Calculated properties

1. Y2BaO2 in I4/mmm: r2SCAN+rVV10 density 4.01 g cm⁻³, energy above the lowest-energy combination of other phases 85 meV atom⁻¹, cohesive energy per atom 5.85 eV/atom, Fermi-level density of states 0.49 per eV per atom
2. CuMg2Gd in Cmcm: r²SCAN magnetic moment per atom 0.00 Bohr magnetons per atom
3. Ta5N6 in P63/mcm: r²SCAN rigidity modulus 181 GPa, modulus of elasticity 453 GPa
4. Ca3WO6 in P21/c, (111) surface: r2SCAN+rVV10 γ_surf 1.38 J/m²
5. ZnZr3N in Cmcm: r2SCAN+rVV10 formation energy from the elements -1.04 eV/atom
6. Zr2AsSe in R3m, (01-12) surface plane: r²SCAN γ_surf 0.83 J/m²
7. AlCo3Sc3 in Cmcm: r²SCAN bulk elastic modulus 105 GPa
8. In5CdO8 in F-43m, (100) surface plane: r²SCAN γ_surf 0.79 J/m²